DFT results

| Compound | System | Theory | Remark | Result |
|---|---|---|---|---|
| gaseous InH(NH3) | name: amminehydridoindium | r2SCAN-D4//ωB97X-D3(BJ) | not checked against measurements | vertical ionisation energy (VIE) 7.00 eV; IE_ad 6.79 eV; adiabatic electron affinity for forming the anion as weakly bound fragments 0.23 eV; VDE of the anion (dissociated into weakly bound fragments) 0.55 eV |
| the gas-phase abstraction MoF6 + CH3 → MoF5 + CH3F | - | transition-state theory with Eckart tunneling on ωB97M-V//ωB97X-D3(BJ) | not checked against measurements | log10(k_∞/cm³ molecule⁻¹ s⁻¹) at 100 °C -14.5; log10(k_∞/cm³ molecule⁻¹ s⁻¹) at 200 °C -13.9; log10(k_∞/cm³ molecule⁻¹ s⁻¹) at 300 °C -13.4; log10(k_∞/cm³ molecule⁻¹ s⁻¹) at 400 °C -13.1 |
| Hf(MeCp)2Me(OMe) adsorbed on hydroxylated α-Al2O3(0001), with 15.3 bridging OH per nm² | intact molecule, surface coverage 0.73 nm^-2 | r2SCAN+rVV10 | - | shortest donor-H-to-acceptor distance in O-H···O hydrogen bonds from the surface 2.13 Å; maximum adsorption-induced Hf–O bond length change 0.045 Å; maximum adsorption-induced Hf–C bond length change 0.038 Å; maximum adsorption-induced C–O bond length change 0.020 Å |
| clean Si(001)-2×1 | reaction H2O(g) → OH* + H* (dissociative adsorption) at neighbouring atoms of two dimers in one row (bare Ge and bare Ge), 2.36 nm² cell | rev-vdW-DF2//r2SCAN+rVV10 | not checked against measurements; the adsorbed state is at another site | E_ads before reaction (negative = bound) -0.78 eV |
| Ir(111), with a quarter layer of O in fcc hollows (2×2) | F atom (bonded to C, and to Ir of the surface) of intact adsorbed hexafluorobutadiene, coverage 0.98 per nm² | r2SCAN ΔSCF on r2SCAN+rVV10 geometries | not checked against measurements; at best metastable, as a reacted form is lower; a bond of the surface opens | shift in fluorine 1s binding energy, referred to the vacuum level by adding the adsorbate-free surface's work function, from that of C-bonded F lying 1.31 Å from its heavy neighbor in C4F6 vapor -4.17 eV; initial-state part of the F 1s shift (relative to F bonded to C in gaseous C4F6, 1.31 Å from its heavy neighbour, after adding the adsorbate-free surface's work function) -0.90 eV; final-state (screening) part of the F 1s shift (relative to F bonded to C in gaseous C4F6, 1.31 Å from its heavy neighbour, after adding the adsorbate-free surface's work function) -3.27 eV |
| gaseous W(OMe)3 | name: trimethoxotungsten | B2GP-PLYP-D3(BJ)//ωB97X-D3(BJ) | not checked against measurements; spin-contaminated | adiabatic electron affinity (EA_a) 0.18 eV; vertical electron detachment energy of the anion 0.59 eV |
| AlN (wurtzite), Zn content 8.33% and Ti content 8.33% of cation sites | stress-free, Al40Zn4Ti4N48 SQS supercell, one configuration | HSE06 | - | ε_11^S (static, ⊥ c) 8.66; static relative permittivity ε_r along c at constant strain 11.36 |
| 180° domain wall on the (11-20) plane in wurtzite ZnO | armchair 180° wall, a-lattice strained biaxially by +1%, ⊥ P_s | HSE06 on r2SCAN+rVV10 geometries | not checked against measurements; small changes of the gap are unreliable | theoretical E_gap (of a single domain, on the supercell's k-mesh) 2.5 eV; theoretical E_gap (with the walls, on the supercell's k-mesh) 2.5 eV; upward shift of the valence band top from its single-domain position 0.02 eV; change in conduction band minimum from the single-domain value 0.03 eV |